We ran RPBE//rev-vdW-DF2 on the reaction of surface-bound Mo(NH₂)F₃ with one hydrogen adatom that leaves Mo(NH₂)F₂ and HF adsorbed on the Mo/N-terminated (001) face of beta-phase Mo₂N and found that its ΔE‡ from the separately adsorbed reactants is 1.69 eV.
When the reaction cyclo[CCH(O)CH2CH2CCHCHCH]* + O* → cyclo[C(O)CCHCHCHCCH2CH2]* + OH* on Rh(211) is calculated with RPBE//rev-vdW-DF2, the ΔE‡ from the separately adsorbed reactants is 1.37 eV.
We ran optB88-vdW//rev-vdW-DF2 on the reaction Al(CH3)3* + TaCl5* → Al(CH3)3Cl* + TaCl4* on Al-terminated Al3Ta(110) (remark: the same calculation in rev-vdW-DF2 missed its lab check; further bonds break past the saddle) and found that its ΔE‡ from the separately adsorbed reactants is 0.51 eV.
We ran r²SCAN+rVV10//rev-vdW-DF2 on the reaction Ru(Cp)* + O* → Ru* + cyclo[CH(O)CHCHCHCH]* on Ru(10-11) (remark: the same calculation in rev-vdW-DF2 missed its lab check; the path may rise further; a lower path, on which other bonds change too, may exist; only an estimate, as no saddle converged) and found that its ΔE‡ from the separately adsorbed reactants is 2.56 eV.
We ran rev-vdW-DF2 on the reaction TiNF2* + H* → TiNF* + HF* on N/Ti-terminated TiN(100) (remark: this method missed its lab check; freeing the products takes more than this barrier; a reactant or product has no intact minimum) and found that its ΔE‡ from the separately adsorbed reactants is 2.17 eV.
When the reaction HCOOH* + O* → HCOO* + OH* on Mo(321) is calculated with rev-vdW-DF2 (remark: this method missed its lab check), the ΔE‡ from the separately adsorbed reactants is 0.16 eV.
When the Si₂H₆(a) + Cl(a) → SiH₃SiH₂(a) + HCl(a) reaction on the Si-terminated (10-11) slab of hexagonal MoSi₂ is calculated with rev-vdW-DF2 (remark: this method missed its lab check), the ΔE‡ from the separately adsorbed reactants is 1.72 eV.
We ran r²SCAN+rVV10//rev-vdW-DF2 on *Al(CH₃CH(CH₂)CH₃)3I + *ScI₂ → *Al(CH₃CH(CH₂)CH₃)2I + *Sc(CH₃CH(CH₂)CH₃)I2 over Al₃Sc(111) (Al/Sc-terminated) (remark: the same calculation in rev-vdW-DF2 missed its lab check; an adsorbate has partly split; the saddle is only one stage's, and another may be higher; the barrier may be too low, as DFT didn't follow the whole path; DFT didn't follow the whole path) and found that its ΔE‡ from the separately adsorbed reactants is 0.31 eV.
When the elementary step N(CH₃)₂* + O* → CH₃NCH₂* + OH* on W(110) is calculated with r²SCAN+rVV10//rev-vdW-DF2 (remark: the same calculation in rev-vdW-DF2 missed its lab check), the ΔE‡ from the separately adsorbed reactants is 1.38 eV.
We ran rev-vdW-DF2 on the elementary step cyclo[CCH(O)CH₂CH₂CCHCH₂CH₂]* + O* -> cyclo[CCH(O)CH₂CH₂CCHCH₂CH]* + OH* on the Ir(111) surface (remark: this method missed its lab check) and found that its ΔE‡ from the separately adsorbed reactants is 0.94 eV.
When the reaction RuCl2* + H* → RuCl* + HCl* on Ru/Si-terminated CsCl-type RuSi(110) is calculated with r²SCAN+rVV10//rev-vdW-DF2 (remark: the same calculation in rev-vdW-DF2 missed its lab check), the ΔE‡ from the separately adsorbed reactants is 1.57 eV.
When the reaction H2* + I* → HI* + H* on Si-terminated Mo3Si(110) is calculated with r²SCAN+rVV10//rev-vdW-DF2 (remark: the same calculation in rev-vdW-DF2 missed its lab check; the top lies below the separated reactants or products), the ΔE‡ from the separately adsorbed reactants is 1.19 eV.
When Al(CH₃CH(CH₂)CH₃)2* + TiCl₄* → Al(CH₃CH(CH₂)CH₃)2Cl* + TiCl₃* on the Al-terminated γ-TiAl(110) surface is calculated with optB88-vdW//rev-vdW-DF2 (remark: the same calculation in rev-vdW-DF2 missed its lab check; the program warned about an electronic state; a lower minimum lies just before the saddle), the ΔE‡ from the separately adsorbed reactants is 0.40 eV.
When the reaction Rh(Me-amd)(CO)2* + H* → Rh(CO)2* + HMe-amd* on Al/Rh-terminated RhAl(110) (HMe-amd: N,N'-dimethylacetamidine, Me-amd: N,N'-dimethylacetamidinate) is calculated with optB88-vdW//rev-vdW-DF2 (remark: the same calculation in rev-vdW-DF2 missed its lab check; the saddle is only one stage's, and another may be higher; DFT didn't follow the whole path), the ΔE‡ from the separately adsorbed reactants is 1.18 eV.
When the NiCl₂ + SiI₃ → NiCl + SiClI₃ reaction with all species adsorbed on Ni/Si-terminated NiSi(111) is calculated with RPBE//rev-vdW-DF2 (remark: further bonds break past the saddle; the top lies below the separated reactants or products), the ΔE‡ from the separately adsorbed reactants is 0.44 eV.
We ran rev-vdW-DF2 on the reaction Co(Cp)* + O* → Co(cyclo[CCHCHCHCH])* + OH* on Co(0001) (remark: this method missed its lab check) and found that its ΔE‡ from the separately adsorbed reactants is 1.46 eV.